Task: estimate the HSE06 result for Sb on Al's site in zinc-blende AlP [F-43m] (neutral) (remark: from a small supercell, whose images affect the defect strongly; rough, as an atom is too loosely held to be harmonic; the force constants are rough).
Answer: spring constant along the Sb–P axis for each of the 4 nearest P atoms 4.9 eV/Å²